Relaxed structures from a DFT study of Mn on Ta's site in Ta2O5 (C2/c)

They can include metastable forms and reference structures, such as a clean host or a free molecule. Learned potentials proposed many of the starting structures, and made any amorphous part.

A periodic cell (MnO120Ta47, charge +1, atomic moments summing to 2.9 μB), relaxed in r2SCAN with forces of up to 0.19 eV/Å left:
168
Lattice="-12.8228 0 -0.0563 -3.7247 7.3006 -10.7666 -3.7247 -7.3006 -10.7666" pbc="T T T"
O -17.82 -0.281 -20.875
O -7.637 0.578 -20.13
O -10.531 -0.353 -19.553
O -13.068 0.274 -19.026
O -15.964 -0.283 -18.745
O -18.503 0.388 -18.272
O -12.062 -2.086 -18.178
Ta -16.645 1.228 -17.656
Ta -10.225 -1.202 -17.594
O -14.869 1.939 -17.567
O -8.455 -0.484 -17.511
Ta -13.087 1.242 -17.459
Ta -6.675 -1.173 -17.435
O -17.664 -2.077 -16.906
O -11.251 0.339 -16.866
O -17.661 2.778 -16.9
O -13.769 -0.268 -16.351
O -7.345 -2.685 -16.304
O -7.349 2.16 -16.311
O -16.66 0.267 -16.083
O -10.23 -2.164 -16.02
O -10.237 2.698 -16.037
O -12.746 -2.774 -15.493
O -6.331 -0.338 -15.485
O -12.749 2.076 -15.507
Ta -17.318 -1.23 -14.95
Ta -17.315 3.623 -14.954
Ta -10.902 -3.665 -14.917
O -15.541 -1.936 -14.854
Ta -10.901 1.195 -14.921
O -15.541 2.913 -14.867
O -9.129 -4.368 -14.815
Ta -13.766 -1.22 -14.785
O -9.129 0.49 -14.824
Ta -13.764 3.612 -14.775
Ta -7.35 -3.654 -14.744
Ta -7.352 1.201 -14.737
O -11.923 -0.353 -14.173
O -5.512 2.085 -14.156
O -11.934 4.523 -14.18
O -5.502 -2.778 -14.15
O -14.429 0.269 -13.65
O -14.459 5.118 -13.662
O -14.444 -4.627 -13.592
O -8.014 -2.163 -13.615
O -8.022 2.702 -13.62
O -17.319 -5.14 -13.377
O -17.314 -0.266 -13.381
O -10.917 2.165 -13.353
O -17.32 4.588 -13.382
O -10.92 -2.704 -13.341
O -7 -4.518 -12.782
O -13.433 -2.088 -12.816
O -7.002 0.344 -12.789
O -13.424 2.781 -12.816
O -7.004 5.209 -12.787
Ta -11.568 -6.089 -12.261
Ta -5.171 -3.64 -12.204
Ta -11.555 -1.184 -12.232
Ta -5.165 1.236 -12.204
O -16.208 1.944 -12.17
Ta -11.583 3.671 -12.236
Ta -5.167 6.088 -12.208
O -9.808 -5.386 -12.104
Ta -14.39 -3.584 -12.07
O -16.196 -2.981 -12.117
O -9.792 -0.491 -12.127
Ta -14.436 1.233 -12.08
O -9.804 4.368 -12.141
Ta -14.455 6.099 -12.121
Ta -7.998 -6.062 -12.024
Ta -8.01 -1.201 -12.043
Ta -8.027 3.663 -12.05
O -12.669 -4.569 -11.464
O -6.174 -2.093 -11.462
O -12.59 0.344 -11.493
O -6.18 2.779 -11.466
O -12.602 5.216 -11.481
O -15.1 -0.271 -10.96
O -8.684 -2.709 -10.936
O -8.69 2.165 -10.928
O -15.091 4.688 -10.898
O -8.681 7.027 -10.93
O -15.05 -5.23 -10.81
O -11.702 -7.037 -10.652
O -11.599 -2.194 -10.682
O -11.582 2.706 -10.665
O -5.124 -4.617 -10.637
O -5.167 0.267 -10.637
O -5.156 5.137 -10.629
O -7.637 -5.213 -10.096
O -14.093 -2.785 -10.121
O -7.675 -0.348 -10.099
O -14.093 2.101 -10.136
O -7.662 4.518 -10.103
Ta -5.714 -6.127 -9.509
O -10.473 -4.377 -9.463
Ta -12.252 -3.676 -9.532
Ta -5.834 -1.233 -9.512
O -10.473 0.495 -9.453
Ta -12.245 1.202 -9.547
Ta -5.837 3.629 -9.517
Ta -12.188 6.013 -9.524
Ta -8.679 -3.689 -9.373
O -4.057 -1.937 -9.419
Ta -15.108 -1.227 -9.383
Ta -8.692 1.196 -9.36
O -4.055 2.921 -9.44
Ta -15.112 3.622 -9.373
O -10.426 5.349 -9.448
Ta -8.64 6.078 -9.357
Mn -15.086 -5.974 -9.216
O -13.312 -5.222 -8.815
O -6.85 -2.781 -8.781
O -13.262 -0.343 -8.81
O -6.853 2.087 -8.777
O -13.262 4.526 -8.805
O -9.356 -2.175 -8.252
O -2.945 -4.587 -8.247
O -2.952 0.276 -8.218
O -9.361 2.7 -8.24
O -2.96 5.131 -8.21
O -5.821 -5.134 -7.956
O -12.253 -2.71 -7.971
O -12.257 2.174 -7.98
O -5.837 -0.267 -7.942
O -5.835 4.591 -7.944
O -8.342 -4.523 -7.419
O -14.759 -2.084 -7.444
O -8.348 0.344 -7.414
O -14.763 2.788 -7.448
Ta -12.92 -1.193 -6.859
Ta -6.498 -3.639 -6.842
O -11.14 -0.498 -6.775
Ta -6.511 1.233 -6.83
Ta -12.917 3.67 -6.849
O -11.141 4.379 -6.773
O -4.724 -2.929 -6.745
Ta -9.364 -1.208 -6.689
O -4.735 1.944 -6.738
Ta -9.362 3.674 -6.678
Ta -2.947 -3.633 -6.649
Ta -2.961 1.239 -6.644
O -7.52 -2.089 -6.091
O -13.939 0.35 -6.126
O -7.53 2.778 -6.084
O -10.032 -2.71 -5.567
O -3.629 -0.263 -5.53
O -10.043 2.182 -5.548
O -12.924 -2.164 -5.295
O -6.517 0.274 -5.255
O -12.923 2.706 -5.286
O -2.616 -2.783 -4.721
O -9.027 -0.341 -4.728
O -2.61 2.092 -4.705
Ta -7.185 -1.245 -4.163
Ta -13.599 1.194 -4.178
O -5.409 -1.936 -4.055
O -11.821 0.489 -4.095
Ta -3.629 -1.233 -3.963
Ta -10.052 1.198 -3.994
O -1.79 -0.352 -3.388
O -8.203 2.086 -3.382
O -4.283 0.269 -2.829
O -7.187 -0.286 -2.568
O -9.704 0.33 -2.053
O -12.497 -0.487 -1.429
O -2.435 0.345 -0.682

A periodic cell (MnO50Ta19, charge +2), relaxed in HSE06 with forces of up to 0.36 eV/Å left:
70
Lattice="6.4114 -7.3006 0.0282 -7.7548 -2.4335 5.341 -5.068 -7.3006 -5.3974" pbc="T T T"
Ta -0.885 -13.319 -4.149
O -5.236 -6.746 -3.994
Ta -3.658 -10.899 -3.939
Mn -3.54 -5.96 -3.722
O -1.777 -14.932 -3.358
O -1.779 -10.077 -3.362
O 2.139 -11.906 -2.828
O -4.289 -9.447 -2.834
O -0.779 -12.432 -2.567
O -7.212 -10.012 -2.59
O -0.783 -7.577 -2.571
O -3.317 -6.912 -2.073
O -3.294 -11.827 -2.046
O 3.138 -9.399 -1.999
Ta -7.865 -8.535 -1.504
Ta -1.421 -6.09 -1.458
Ta -1.411 -10.906 -1.427
O -6.094 -7.825 -1.39
O 0.341 -5.376 -1.361
Ta -4.238 -13.316 -1.296
O -6.062 -12.76 -1.325
O 0.356 -10.264 -1.339
Ta -4.309 -8.479 -1.259
Ta 2.111 -6.077 -1.29
Ta 2.151 -10.936 -1.244
O -2.557 -14.321 -0.675
O -8.879 -11.839 -0.699
O -2.459 -9.391 -0.708
O 3.969 -6.968 -0.658
O -2.453 -4.532 -0.688
O -4.964 -10.001 -0.176
O -4.95 -5.145 -0.163
O 1.462 -7.53 -0.109
O 1.473 -2.609 -0.079
O -4.976 -14.983 -0.021
O -7.805 -14.379 0.083
O -1.484 -11.938 0.089
O -8.009 -9.482 0.095
O -1.471 -7.042 0.103
O -1.447 -2.171 0.129
O -3.962 -12.523 0.646
O -3.962 -7.649 0.631
O -3.955 -2.773 0.644
O -10.374 -9.967 0.666
O 2.486 -5.186 0.714
Ta -8.442 -11.03 1.234
Ta -2.101 -8.533 1.234
Ta -8.53 -6.102 1.215
Ta -2.121 -3.681 1.227
O -6.702 -11.671 1.327
O -0.333 -9.223 1.317
O -6.759 -6.798 1.283
O -0.334 -4.345 1.345
Ta -4.909 -10.951 1.394
Ta 1.437 -8.524 1.421
Ta -4.977 -6.113 1.381
O -3.131 -10.078 1.973
O -9.591 -7.656 1.965
O -3.139 -5.208 2.003
O -5.638 -9.477 2.515
O -5.67 -4.62 2.492
O 0.777 -7.073 2.603
O -2.136 -7.564 2.786
O -8.54 -5.138 2.761
O -4.64 -2.113 3.326
O -4.631 -6.966 3.35
Ta -2.791 -10.948 3.942
Ta -2.786 -6.083 3.914
O -1.01 -10.259 4.03
Ta -5.648 -3.65 4.013

A periodic cell (MnO50Ta19, charge +1, net moment 3 μB), relaxed in HSE06 with forces of up to 0.12 eV/Å left:
70
Lattice="6.4114 -7.3006 0.0282 -7.7548 -2.4335 5.341 -5.068 -7.3006 -5.3974" pbc="T T T"
Ta -0.652 -13.423 -4.122
Ta -3.613 -10.97 -3.989
O -5.289 -6.682 -3.986
Mn -3.615 -5.974 -3.721
O -1.787 -10.067 -3.376
O -1.758 -14.941 -3.35
O 2.128 -11.888 -2.813
O -4.289 -9.477 -2.836
O -0.794 -12.406 -2.589
O -7.207 -10.022 -2.581
O -0.783 -7.571 -2.579
O -3.324 -6.914 -2.06
O -3.306 -11.82 -2.046
O 3.145 -9.395 -1.986
Ta -7.86 -8.528 -1.503
Ta -1.431 -6.079 -1.469
Ta -1.405 -10.932 -1.446
O 0.341 -5.385 -1.361
Ta -4.246 -13.301 -1.29
O -6.065 -12.763 -1.324
O 0.352 -10.245 -1.33
Ta -4.292 -8.501 -1.304
O -6.101 -7.853 -1.345
Ta 2.14 -10.926 -1.229
Ta 2.123 -6.055 -1.23
O -2.566 -14.319 -0.669
O -8.875 -11.833 -0.719
O -2.467 -9.398 -0.718
O -2.451 -4.525 -0.69
O 3.983 -6.962 -0.637
O -4.963 -9.997 -0.156
O -4.952 -5.139 -0.161
O 1.465 -7.542 -0.109
O 1.465 -2.604 -0.087
O -4.944 -14.968 -0.013
O -7.855 -14.347 0.079
O -1.486 -11.945 0.081
O -8.021 -9.483 0.091
O -1.475 -7.043 0.085
O -1.444 -2.166 0.134
O -3.958 -7.65 0.642
O -3.962 -12.511 0.657
O -10.397 -10.013 0.656
O 2.46 -5.176 0.672
O -3.95 -2.769 0.651
Ta -8.459 -11.02 1.23
Ta -2.106 -8.531 1.227
Ta -8.551 -6.113 1.221
Ta -2.111 -3.684 1.235
O -6.711 -11.663 1.331
O -0.326 -9.206 1.315
O -6.768 -6.795 1.281
O -0.328 -4.345 1.331
Ta -4.926 -10.929 1.41
Ta 1.443 -8.512 1.436
Ta -4.98 -6.13 1.375
O -3.119 -10.079 1.98
O -9.606 -7.655 1.966
O -3.138 -5.206 1.985
O -5.665 -4.628 2.495
O -5.611 -9.475 2.558
O 0.78 -7.06 2.606
O -2.133 -7.559 2.774
O -8.546 -5.147 2.767
O -4.627 -6.958 3.333
O -4.639 -2.114 3.322
Ta -2.79 -10.947 3.942
Ta -2.804 -6.078 3.917
O -1.014 -10.26 3.981
Ta -5.658 -3.645 4.012

A periodic cell (MnO50Ta19, net moment 2 μB), relaxed in HSE06 with forces of up to 0.17 eV/Å left:
70
Lattice="6.4114 -7.3006 0.0282 -7.7548 -2.4335 5.341 -5.068 -7.3006 -5.3974" pbc="T T T"
Ta -0.634 -13.436 -4.119
Ta -3.613 -10.963 -3.998
O -5.277 -6.709 -4.016
Mn -3.548 -6.084 -3.784
O -1.754 -14.934 -3.377
O -1.8 -10.068 -3.372
O 2.167 -11.957 -2.826
O -4.29 -9.49 -2.821
O -0.783 -12.414 -2.588
O -7.195 -10.007 -2.596
O -0.779 -7.562 -2.56
O -3.292 -6.943 -2.059
O -3.303 -11.831 -2.042
O 3.122 -9.408 -2.007
Ta -1.408 -10.926 -1.458
Ta -7.844 -8.525 -1.497
Ta -1.436 -6.079 -1.453
O -6.082 -7.811 -1.386
Ta -4.236 -13.309 -1.295
O -6.057 -12.766 -1.313
Ta 2.142 -10.977 -1.28
O 0.357 -10.266 -1.349
Ta -4.295 -8.495 -1.295
O 0.341 -5.382 -1.349
Ta 2.123 -6.054 -1.215
O -2.56 -14.317 -0.668
O -8.874 -11.827 -0.714
O -2.455 -9.394 -0.709
O -2.452 -4.524 -0.694
O 3.981 -6.96 -0.64
O -4.961 -9.983 -0.147
O 1.463 -7.545 -0.104
O -4.955 -5.127 -0.142
O 1.436 -2.68 -0.134
O -4.944 -15.008 -0.044
O -7.854 -14.35 0.084
O -1.497 -11.942 0.072
O -7.86 -9.456 0.078
O -1.476 -7.034 0.1
O -1.46 -2.169 0.109
O -10.375 -10.041 0.632
O -3.958 -2.774 0.641
O -3.989 -12.52 0.66
O -3.965 -7.628 0.656
O 2.465 -5.186 0.683
Ta -8.587 -10.924 1.199
Ta -2.139 -8.53 1.243
Ta -8.563 -6.111 1.215
Ta -2.116 -3.673 1.232
O -6.78 -11.614 1.299
O -0.339 -9.193 1.318
O -6.769 -6.765 1.301
O -0.338 -4.345 1.338
Ta -5.011 -10.951 1.405
Ta 1.446 -8.537 1.435
Ta -4.989 -6.074 1.426
O -3.132 -10.074 1.988
O -9.577 -7.669 1.955
O -3.12 -5.2 1.996
O -5.612 -9.478 2.571
O 0.785 -7.062 2.604
O -5.62 -4.601 2.57
O -2.136 -7.553 2.787
O -8.555 -5.143 2.761
O -4.62 -6.957 3.349
O -4.624 -2.093 3.328
Ta -2.809 -10.942 3.917
Ta -2.802 -6.068 3.937
O -1.032 -10.248 3.993
Ta -5.669 -3.582 4.125

A periodic cell (MnO50Ta19, charge -1, net moment 3 μB), relaxed in HSE06 with forces of up to 0.27 eV/Å left:
70
Lattice="6.4114 -7.3006 0.0282 -7.7548 -2.4335 5.341 -5.068 -7.3006 -5.3974" pbc="T T T"
Ta -0.621 -13.439 -4.133
O -5.272 -6.697 -4.051
Ta -3.623 -11.01 -3.943
Mn -3.541 -6.027 -3.874
O -1.749 -14.946 -3.392
O -1.803 -10.072 -3.369
O 2.171 -11.938 -2.833
O -4.295 -9.505 -2.809
O -0.773 -12.437 -2.589
O -7.189 -10.004 -2.611
O -0.778 -7.56 -2.566
O -3.286 -6.941 -2.071
O -3.296 -11.876 -2.01
O 3.117 -9.4 -2.003
Ta -1.466 -10.981 -1.46
Ta -7.846 -8.508 -1.48
Ta -1.463 -6.074 -1.466
O -6.083 -12.703 -1.359
O 0.324 -10.298 -1.371
O -6.071 -7.82 -1.394
O 0.33 -5.397 -1.356
Ta 2.106 -10.97 -1.293
Ta -4.281 -8.476 -1.306
Ta -4.334 -13.473 -1.186
Ta 2.113 -6.055 -1.216
O -2.431 -14.267 -0.688
O -8.876 -11.827 -0.713
O -2.46 -9.397 -0.703
O -2.461 -4.525 -0.703
O 3.978 -6.961 -0.65
O -4.933 -14.889 -0.054
O -4.959 -9.963 -0.138
O 1.462 -7.557 -0.108
O -4.959 -5.128 -0.142
O 1.451 -2.689 -0.082
O -7.871 -14.336 0.078
O -1.464 -11.911 0.122
O -7.852 -9.464 0.077
O -1.477 -7.032 0.091
O -1.462 -2.165 0.109
O -10.366 -10.035 0.624
O -3.963 -2.778 0.638
O -3.96 -12.49 0.675
O -3.96 -7.619 0.657
O 2.461 -5.206 0.682
Ta -8.592 -10.931 1.206
Ta -2.129 -8.53 1.233
Ta -8.543 -6.108 1.21
Ta -2.124 -3.664 1.229
O -6.779 -11.609 1.295
O -0.338 -9.188 1.323
O -6.756 -6.771 1.32
O -0.349 -4.353 1.321
Ta -5.008 -10.946 1.396
Ta 1.452 -8.529 1.446
Ta -4.986 -6.069 1.43
O -9.561 -7.653 1.939
O -3.13 -10.066 1.989
O -3.132 -5.197 1.993
O -5.612 -9.476 2.571
O 0.786 -7.079 2.604
O -5.623 -4.607 2.587
O -2.134 -7.546 2.779
O -8.547 -5.145 2.772
O -4.627 -6.964 3.346
O -4.614 -2.106 3.337
Ta -2.81 -10.95 3.91
Ta -2.794 -6.058 3.932
O -1.034 -10.257 3.999
Ta -5.673 -3.598 4.155

A periodic cell (MnO50Ta19, charge -2, net moment 4 μB), relaxed in HSE06 with forces of up to 0.16 eV/Å left:
70
Lattice="6.4114 -7.3006 0.0282 -7.7548 -2.4335 5.341 -5.068 -7.3006 -5.3974" pbc="T T T"
Ta -0.665 -13.45 -4.131
O -5.407 -6.8 -4.052
Ta -3.634 -11.021 -3.932
Mn -3.569 -6.075 -3.883
O -1.78 -14.95 -3.37
O -1.802 -10.082 -3.382
O 2.107 -11.823 -2.811
O -4.299 -9.49 -2.818
O -0.775 -12.436 -2.571
O -7.178 -10.001 -2.603
O -0.785 -7.563 -2.576
O -3.301 -6.93 -2.086
O -3.299 -11.861 -2.02
O 3.133 -9.363 -1.997
Ta -1.467 -10.993 -1.466
Ta -7.848 -8.515 -1.472
Ta -1.468 -6.051 -1.486
O -6.08 -12.701 -1.359
O -6.073 -7.822 -1.376
Ta 2.088 -10.929 -1.287
O 0.297 -10.253 -1.348
Ta -4.281 -8.473 -1.307
O 0.329 -5.396 -1.346
Ta -4.347 -13.503 -1.162
Ta 2.108 -6.057 -1.222
O -2.421 -14.265 -0.674
O -8.844 -11.856 -0.738
O -2.468 -9.387 -0.712
O 3.961 -6.957 -0.659
O -2.465 -4.515 -0.698
O -4.94 -14.906 -0.095
O -4.95 -9.962 -0.137
O 1.461 -7.566 -0.113
O -4.96 -5.109 -0.138
O 1.447 -2.714 -0.091
O -7.875 -14.347 0.079
O -1.454 -11.892 0.127
O -7.832 -9.474 0.08
O -1.479 -7.03 0.075
O -1.459 -2.165 0.103
O -10.288 -10.145 0.572
O -3.957 -7.613 0.645
O -3.949 -12.493 0.675
O 2.42 -5.207 0.668
O -3.95 -2.755 0.693
Ta -8.581 -10.957 1.205
Ta -2.123 -8.525 1.209
Ta -8.528 -6.099 1.225
Ta -2.137 -3.656 1.231
O -6.75 -11.624 1.284
O -0.34 -9.191 1.328
O -6.74 -6.766 1.317
O -0.359 -4.348 1.326
Ta -4.996 -10.947 1.399
Ta -4.975 -6.06 1.423
Ta 1.449 -8.518 1.458
O -3.122 -10.053 1.988
O -9.473 -7.606 1.99
O -3.116 -5.204 1.986
O -5.625 -9.473 2.558
O 0.781 -7.065 2.597
O -5.603 -4.618 2.578
O -2.125 -7.554 2.767
O -8.525 -5.109 2.774
O -4.622 -6.978 3.339
O -4.613 -2.107 3.35
Ta -2.797 -10.934 3.915
Ta -2.782 -6.079 3.929
O -1.012 -10.254 4.009
Ta -5.657 -3.624 4.165

A periodic cell (MnO50Ta19, charge -3, net moment 5 μB), relaxed in HSE06 with forces of up to 0.19 eV/Å left:
70
Lattice="6.4114 -7.3006 0.0282 -7.7548 -2.4335 5.341 -5.068 -7.3006 -5.3974" pbc="T T T"
Ta -0.7 -13.451 -4.136
O -5.525 -6.921 -4.045
Ta -3.633 -11.004 -3.926
Mn -3.633 -6.133 -3.93
O -1.798 -14.953 -3.359
O -1.777 -10.072 -3.4
O 2.081 -11.817 -2.798
O -4.286 -9.458 -2.829
O -0.762 -12.437 -2.561
O -7.175 -9.987 -2.598
O -0.785 -7.562 -2.573
O -3.263 -11.79 -2.063
O 3.142 -9.367 -1.993
O -3.263 -6.979 -1.892
Ta -1.461 -10.992 -1.471
Ta -7.85 -8.496 -1.469
Ta -1.492 -6.067 -1.466
O -6.096 -12.638 -1.395
Ta 2.09 -10.935 -1.283
O 0.306 -10.237 -1.34
Ta -4.276 -8.486 -1.282
O -6.074 -7.821 -1.345
O 0.326 -5.408 -1.329
Ta -4.37 -13.493 -1.201
Ta 2.095 -6.058 -1.23
O -8.828 -11.859 -0.755
O -2.424 -14.253 -0.681
O -2.457 -9.393 -0.686
O 3.949 -6.954 -0.671
O -2.461 -4.515 -0.683
O -4.996 -14.896 -0.325
O -4.942 -9.986 -0.125
O 1.472 -7.589 -0.136
O -4.954 -5.117 -0.13
O 1.453 -2.709 -0.107
O -7.862 -14.347 0.084
O -1.45 -11.887 0.12
O -7.828 -9.466 0.078
O -1.437 -7.024 0.126
O -1.461 -2.173 0.097
O -10.261 -10.183 0.554
O 2.397 -5.199 0.65
O -3.959 -12.512 0.663
O -3.958 -7.636 0.693
O -3.942 -2.753 0.714
Ta -8.573 -10.953 1.202
Ta -2.113 -8.525 1.212
Ta -8.544 -6.107 1.227
Ta -2.148 -3.649 1.241
O -6.741 -11.636 1.28
O -6.743 -6.761 1.318
O -0.356 -4.324 1.327
Ta -4.988 -10.963 1.416
O -0.336 -9.209 1.351
Ta -4.975 -6.074 1.43
Ta 1.441 -8.5 1.465
O -3.12 -10.058 1.997
O -9.424 -7.584 2.037
O -3.111 -5.208 1.985
O -5.631 -9.475 2.546
O 0.803 -6.991 2.504
O -5.592 -4.619 2.573
O -2.121 -7.563 2.781
O -8.519 -5.085 2.761
O -4.626 -6.976 3.344
O -4.62 -2.092 3.349
Ta -2.79 -10.924 3.92
Ta -2.764 -6.08 3.93
O -1.005 -10.253 4.016
Ta -5.647 -3.623 4.168

A periodic cell (MnO50Ta19, charge -4, net moment 4 μB), relaxed in HSE06 with forces of up to 0.19 eV/Å left:
70
Lattice="6.4114 -7.3006 0.0282 -7.7548 -2.4335 5.341 -5.068 -7.3006 -5.3974" pbc="T T T"
Ta -0.704 -13.443 -4.142
O -5.523 -6.915 -4.051
Ta -3.626 -11 -3.927
Mn -3.63 -6.13 -3.929
O -1.799 -14.944 -3.365
O -1.771 -10.078 -3.397
O 2.079 -11.817 -2.793
O -4.279 -9.46 -2.823
O -0.758 -12.439 -2.561
O -7.181 -9.978 -2.607
O -0.785 -7.569 -2.557
O -3.258 -11.796 -2.052
O 3.139 -9.373 -1.993
O -3.266 -6.984 -1.888
Ta -1.464 -10.993 -1.474
Ta -7.84 -8.506 -1.48
Ta -1.493 -6.073 -1.466
O -6.094 -12.635 -1.386
O -6.074 -7.812 -1.353
Ta 2.088 -10.936 -1.273
O 0.301 -10.241 -1.337
Ta -4.281 -8.489 -1.273
O 0.329 -5.407 -1.331
Ta -4.365 -13.489 -1.204
Ta 2.092 -6.049 -1.215
O -8.829 -11.855 -0.752
O -2.434 -14.253 -0.683
O -2.447 -9.392 -0.686
O 3.96 -6.949 -0.67
O -2.488 -4.524 -0.687
O -4.999 -14.892 -0.323
O -4.944 -9.984 -0.121
O 1.477 -7.582 -0.136
O -4.962 -5.124 -0.13
O 1.452 -2.71 -0.114
O -7.86 -14.342 0.079
O -1.45 -11.889 0.119
O -7.826 -9.47 0.085
O -1.435 -7.021 0.135
O -1.467 -2.174 0.083
O -10.265 -10.182 0.558
O -3.962 -12.512 0.664
O -3.948 -7.635 0.696
O 2.413 -5.207 0.655
O -3.962 -2.754 0.716
Ta -8.573 -10.941 1.199
Ta -2.113 -8.521 1.211
Ta -8.541 -6.11 1.22
Ta -2.136 -3.653 1.221
O -6.739 -11.638 1.29
O -0.336 -9.203 1.343
O -6.746 -6.762 1.324
O -0.351 -4.325 1.334
Ta -4.994 -10.959 1.426
Ta -4.972 -6.071 1.438
Ta 1.447 -8.505 1.465
O -3.124 -10.057 1.992
O -9.426 -7.588 2.036
O -3.122 -5.211 1.988
O -5.626 -9.473 2.549
O 0.792 -6.996 2.506
O -5.599 -4.622 2.568
O -2.113 -7.561 2.785
O -8.523 -5.089 2.754
O -4.618 -6.974 3.349
O -4.62 -2.086 3.34
Ta -2.793 -10.918 3.906
Ta -2.766 -6.072 3.921
O -1.002 -10.267 4.013
Ta -5.639 -3.631 4.164

A periodic cell (MnO50Ta19, net moment 4 μB), relaxed in HSE06 with forces of up to 0.22 eV/Å left:
70
Lattice="6.4114 -7.3006 0.0282 -7.7548 -2.4335 5.341 -5.068 -7.3006 -5.3974" pbc="T T T"
Ta -0.62 -13.442 -4.12
Ta -3.613 -10.971 -3.99
O -5.272 -6.72 -4.01
Mn -3.524 -6.121 -3.77
O -1.75 -14.937 -3.383
O -1.807 -10.06 -3.375
O 2.172 -11.957 -2.836
O -4.299 -9.489 -2.816
O -0.788 -12.417 -2.59
O -7.193 -10.008 -2.598
O -0.779 -7.56 -2.559
O -3.288 -6.947 -2.065
O -3.307 -11.838 -2.033
O 3.122 -9.408 -2.008
Ta -1.415 -10.937 -1.46
Ta -7.841 -8.517 -1.499
Ta -1.425 -6.071 -1.452
O 0.352 -10.278 -1.354
O -6.079 -7.817 -1.379
Ta -4.253 -13.332 -1.287
O -6.069 -12.762 -1.311
Ta 2.138 -10.983 -1.293
Ta -4.293 -8.506 -1.289
O 0.344 -5.381 -1.348
Ta 2.127 -6.058 -1.211
O -2.532 -14.305 -0.681
O -8.882 -11.82 -0.705
O -2.46 -9.393 -0.707
O -2.453 -4.529 -0.699
O 3.982 -6.958 -0.638
O -4.96 -14.993 -0.089
O -4.966 -9.989 -0.148
O 1.463 -7.552 -0.11
O -4.953 -5.127 -0.143
O 1.437 -2.663 -0.117
O -7.864 -14.349 0.088
O -1.493 -11.934 0.08
O -7.868 -9.459 0.076
O -1.477 -7.035 0.1
O -1.456 -2.168 0.108
O -10.389 -9.999 0.638
O -3.954 -2.773 0.644
O -3.985 -12.522 0.665
O -3.966 -7.622 0.658
O 2.448 -5.183 0.676
Ta -8.567 -10.93 1.203
Ta -2.13 -8.528 1.24
Ta -8.564 -6.111 1.212
Ta -2.12 -3.672 1.232
O -6.78 -11.609 1.313
O -0.336 -9.189 1.323
O -6.768 -6.76 1.303
O -0.341 -4.338 1.335
Ta -4.996 -10.948 1.409
Ta 1.454 -8.539 1.433
Ta -4.988 -6.079 1.425
O -3.139 -10.073 1.982
O -9.566 -7.673 1.957
O -3.125 -5.197 2.001
O -5.612 -9.475 2.569
O 0.788 -7.058 2.594
O -5.623 -4.597 2.575
O -2.14 -7.551 2.787
O -8.554 -5.143 2.762
O -4.624 -6.957 3.349
O -4.623 -2.09 3.329
Ta -2.81 -10.946 3.916
Ta -2.806 -6.066 3.938
O -1.037 -10.248 3.986
Ta -5.673 -3.58 4.12

A periodic cell (MnO50Ta19, charge +1, net moment 1 μB), relaxed in HSE06 with forces of up to 0.16 eV/Å left:
70
Lattice="6.4114 -7.3006 0.0282 -7.7548 -2.4335 5.341 -5.068 -7.3006 -5.3974" pbc="T T T"
Ta -0.649 -13.423 -4.123
Ta -3.612 -10.97 -3.985
O -5.294 -6.683 -3.984
Mn -3.598 -5.991 -3.736
O -1.785 -10.067 -3.375
O -1.759 -14.943 -3.349
O 2.138 -11.896 -2.827
O -4.287 -9.468 -2.838
O -0.797 -12.405 -2.587
O -7.206 -10.024 -2.578
O -0.786 -7.571 -2.578
O -3.322 -6.911 -2.066
O -3.308 -11.82 -2.042
O 3.144 -9.399 -1.989
Ta -7.861 -8.53 -1.503
Ta -1.431 -6.08 -1.47
Ta -1.403 -10.936 -1.441
O 0.339 -5.385 -1.362
Ta -4.245 -13.308 -1.29
O -6.065 -12.764 -1.321
O 0.356 -10.252 -1.331
Ta -4.288 -8.499 -1.304
O -6.102 -7.86 -1.338
Ta 2.143 -10.938 -1.243
Ta 2.122 -6.054 -1.232
O -2.561 -14.317 -0.672
O -8.881 -11.829 -0.714
O -2.466 -9.395 -0.714
O -2.448 -4.525 -0.69
O 3.983 -6.96 -0.637
O -4.962 -9.999 -0.159
O -4.949 -5.143 -0.164
O 1.465 -7.545 -0.112
O 1.467 -2.602 -0.083
O -4.957 -14.976 -0.029
O -7.856 -14.344 0.081
O -1.48 -11.943 0.085
O -8.038 -9.485 0.094
O -1.474 -7.043 0.089
O -1.442 -2.163 0.136
O -3.958 -7.646 0.642
O -3.951 -2.77 0.644
O -3.961 -12.516 0.658
O -10.421 -9.991 0.671
O 2.458 -5.175 0.671
Ta -8.455 -11.023 1.232
Ta -2.102 -8.529 1.227
Ta -8.549 -6.11 1.223
Ta -2.115 -3.681 1.236
O -6.712 -11.656 1.339
O -0.328 -9.206 1.318
O -6.766 -6.794 1.283
O -0.33 -4.34 1.331
Ta -4.916 -10.924 1.41
Ta 1.445 -8.515 1.431
Ta -4.979 -6.13 1.374
O -3.123 -10.078 1.979
O -9.6 -7.654 1.964
O -3.14 -5.203 1.988
O -5.667 -4.625 2.497
O -5.614 -9.473 2.555
O 0.781 -7.059 2.601
O -2.135 -7.558 2.779
O -8.543 -5.145 2.768
O -4.63 -6.957 3.333
O -4.642 -2.112 3.322
Ta -2.79 -10.945 3.945
Ta -2.803 -6.078 3.918
O -1.014 -10.26 3.984
Ta -5.655 -3.647 4.011
